Calculated properties

At the r2SCAN meta-GGA level, Re at the Si position (Re_Si) in α-quartz silica (most stable geometry for each charge state) (remark: not checked against measurements) shows a relaxation volume (charge +1, Fermi level at the valence band top) of 6.0 Å³ and a relaxation volume (charge +1, Fermi level at the conduction band bottom) of 20.9 Å³. According to r2SCAN meta-GGA, an In atom (bonded to 5 O and 1 H; to 6 O without the defect; 2.33 Å from the defect) at an O vacancy holding one H (charge +1; as H on metal; the missing O was bonded to 2 In and 2 Zn; nearest metals Zn at 1.7 Å, In at 2.5 Å, In at 2.7 Å, Zn at 2.8 Å and Ga at 3.1 Å) in amorphous In-Ga-Zn oxide (In:Ga:Zn = 5:1:3) (remark: not checked against measurements; a learned potential made the glass; includes a lasting rearrangement of the glass; without the cell's charged background, about 0.2 eV higher per unit of positive charge; with the core hole its sign may differ) has an initial-state In 1s binding-energy shift (relative to its element's mean in the defect-free film) of 0.15 eV and an initial-state In 1s binding-energy shift (relative to the same atom without the defect) of 0.10 eV. According to LC-ωPBE-D3(BJ)/SMD//B3LYP-D4, the aq. reaction producing H₂O + Ge(OH)(GeH₃)₃ from H₂O₂ + GeH(GeH₃)₃ (pure water as a continuum only, non-dissociated solutes at 1 mol/L) (remark: checked against only a few measurements) has a Gibbs energy of reaction at 25 °C of -348.1 kJ/mol. At the scalar-relativistic r2SCAN level, the isolated neutral Ca–Cu diatomic system (lowest-energy state found, zero impact parameter, as a function of c.m. collision energy) (remark: not checked against measurements) shows a distance of closest approach (at 1 eV) of 1.795 Å, a distance of closest approach (at 3 eV) of 1.653 Å, a distance of closest approach (at 10 eV) of 1.420 Å, a distance of closest approach (at 30 eV) of 1.188 Å, a distance of closest approach (at 100 eV) of 0.928 Å and a distance of closest approach (at 300 eV) of 0.706 Å.